Formula & Symmetry & System & Theory & Result \\
\hline
α-NiS & - & gold dopant on a nickel site (AuNi), doped with 8.33% gold & PBEsol & density of states within about 0.4 eV of the Fermi level 0.700 states/eV per atom \\
Ti$_{2}$VPt & Fm-3m, No. 225 & zinc dopant on a platinum site ($\mathrm{Zn_{Pt}}$), 1/8 substitution & PBE & density of states within about 0.4 eV of the Fermi level 0.970 states/eV per atom; spin polarisation near the Fermi level -41.36 %; net spin moment of the cell 8.584 μB; largest spin moment on one atom 1.302 μB \\
TaMoSSe$_{3}$ & P3m1, No. 156 & chlorine dopant on a selenium site (ClSe) (site 1 of 3), 16.7% Cl doping, +1% biaxial strain in the (0001) plane & MS2 & density of states within about 0.4 eV of the Fermi level 0.186 states/eV per atom \\
NbMoTe4 & P-6m2 & neutral Nb vacancy, 24-atom cell & rVV10 & density of states within about 0.4 eV of the Fermi level 0.411 states/eV per atom \\
ZrN & P-3m1, No. 164 & - & LDA & density of states within about 0.4 eV of the Fermi level 0.360 states/eV per atom \\
moncheite (PtTe$_{2}$) & - & neutral antisite tellurium on the platinum sublattice (TePt), 27-atom supercell & PBE & density of states within about 0.4 eV of the Fermi level 0.435 states/eV per atom \\
In$_{2}$Ga$_{4}$PSb$_{5}$ & Pm, No. 6 & - & PBEsol & density of states within about 0.4 eV of the Fermi level 0.076 states/eV per atom \\
LuPdIn & P31m & neutral Pd vacancy (next to 6 In and 3 Lu), 27-atom cell & PBEsol & density of states within about 0.4 eV of the Fermi level 0.561 states/eV per atom \\
Ti$_{3}$WSi$_{8}$ & Pm, No. 6 & - & RPBE & density of states within about 0.4 eV of the Fermi level 0.420 states/eV per atom \\
ordered Ta$_{0.25}$Nb$_{0.75}$N & P-6m2, No. 187 & neutral niobium monovacancy (VNb) (site 2 of 2), 32-atom supercell & r²SCAN & density of states within about 0.4 eV of the Fermi level 0.266 states/eV per atom \\
La$_{2}$Zn$_{6}$Pb$_{3}$Si & P-6m2, No. 187 & - & revTPSS & density of states within about 0.4 eV of the Fermi level 0.488 states/eV per atom \\
Ti4GaAl3 & Cmmm & neutral Al vacancy (next to 3 Al, 1 Ga and 8 Ti), 32-atom cell & PBEsol & density of states within about 0.4 eV of the Fermi level 0.889 states/eV per atom \\
GaAlNAs & P3m1, No. 156 & neutral gallium monovacancy (VGa) (4-fold site), 32-atom supercell & PBE & density of states within about 0.4 eV of the Fermi level 0.140 states/eV per atom \\
TiPtSe$_{4}$ & P-3m1, No. 164 & neutral titanium monovacancy (VTi), 24-atom supercell & optB88-vdW & density of states within about 0.4 eV of the Fermi level 0.403 states/eV per atom \\
orthorhombic MoGe$_{2}$ & - & - & PBE & density of states within about 0.4 eV of the Fermi level 0.139 states/eV per atom \\
TiVGeSi3 & C222 & - & PBEsol & density of states within about 0.4 eV of the Fermi level 0.368 states/eV per atom \\